Mg₂AgAlSe₄ (I-42m) by PBEsol → lowest optical phonon at the zone centre (negative if imaginary) 42.50 cm⁻¹, mean electronic relative permittivity 5.849, long-wavelength refractive index (mean over directions) 2.418, birefringence (extraordinary less ordinary index) -0.064
CdSbP (C2) by B3LYP → volume 28.9 Å³/atom
Ba2ScO3F (P4/nmm) by PBEsol → volume 16.3 Å³/atom
ScRu2Ga (Fm-3m), on the lattice of ScCu2Ga by PBEsol → density of states within about 0.2 eV of the Fermi level 1.116 states/eV per atom, mean Fermi velocity 3.399 10⁵ m/s, Drude plasma energy (mean over directions) 5.500 eV, resistivity times mean free path, ρλ (mean over directions) 6.426 10⁻¹⁶ Ω m²
Sc₃As₂S (Immm), under 15 GPa pressure by PBEsol → volume 16.7 Å³/atom
Cs₂InP (Amm2) by optB88-vdW → formation energy -0.48 eV/atom
NiAlSb (F-43m) by LDA → lowest optical phonon at the zone centre (negative if imaginary) 209.1 cm⁻¹
W₃MoS₅Se₃ (P3m1), ε_[11-20] = +0.8%, uniaxial by HSE06+D3(BJ) → lowest optical phonon at the zone centre (negative if imaginary) 22.39 cm⁻¹
MgLa2GeO6 (R-3), at 15 GPa by HSE06 (remark: without LO-TO splitting) → highest zone-center phonon 821 cm-1
VWSb₄ (Cm) by r2SCAN → lowest optical phonon at the zone centre (negative if imaginary) 93.21 cm⁻¹
HfNb₃ (Fm-3m) by vdW-DF-cx → density of states within about 0.2 eV of the Fermi level 1.625 states/eV per atom, mean Fermi velocity 4.600 10⁵ m/s
Ni₅ZnSe (P4/mmm) by LDA → volume 11.7 Å³/atom
wurtzite ZnO, +3% shear deformation between [1-100] and [11-20] by DD-r²SCANH → computed band gap 3.23 eV [lab value: unstrained ZnO (hexagonal, P63mc): band gap 3.3 eV]
Sc₄Se₃STe₂ (C2) by PET-MAD-S 1.6 (machine-learned potential) → lowest optical phonon at the zone centre (negative if imaginary) 25.69 cm⁻¹
CrAlH₆ (R-3) by PBEsol (remark: without LO-TO splitting) → highest zone-center phonon 1884 cm-1
YNbO₄ (Cmmm) by LDA → hole mass (harmonic mean over directions) 2.156 m_e